Calculated properties

crystal  symmetry  system  theory  remark  result
CaY2HfO6  R3  -  DFT-r2SCAN  -  powder d 0.66 pm/V; largest d with pump and harmonic polarised alike 1.00 pm/V; Miller ratio 0.030 pm/V
1T-HfSe2  P-3m1  holes  r²SCAN+SOC  The undoped crystal's own electrons and holes change the coefficient by 10 μV/K or more up to 10¹⁸ per cm³ at 600 K and up to 10¹⁹ at 900 K, and the second set's often at heavier doping and lower temperature too. Those values hang on the gap, and on giving electrons and holes the same relaxation time. r2SCAN usually makes a gap too narrow. HSE06 gives these bands a gap of 0.96 eV  Seebeck coefficient at 600 K (doping 1e+18 per cm³) 517 μV/K; Seebeck coefficient at 600 K (doping 1e+19 per cm³) 380 μV/K; Seebeck coefficient at 600 K (doping 1e+20 per cm³) 197 μV/K; Seebeck coefficient at 600 K (doping 1e+21 per cm³) 62 μV/K